Simulation summary

Q: What does r2SCAN meta-GGA give for OsSbP [P2_1/c]?
A: The net magnetization is 0.0 μ_B/atom.

Q: What does r2SCAN meta-GGA give for ThSn [Fm-3m]?
A: The mass per unit volume is 8.79 g/cm^3, the energy above the convex hull of competing phases is 17 meV atom⁻¹, the cohesive energy is 5.23 eV atom⁻¹ and the density of states at the Fermi level is 0.27 per eV per atom.

Q: What does r2SCAN meta-GGA give for Cs4K2(O2)3 [Amm2]?
A: The mass per unit volume is 4.33 g/cm^3, the energy above the convex hull of competing phases is 33 meV atom⁻¹ and the cohesive energy is 2.91 eV atom⁻¹.

Task: estimate the r2SCAN meta-GGA result for Na3Al2As3 [Cmcm].
Answer: formation energy -0.6 eV atom⁻¹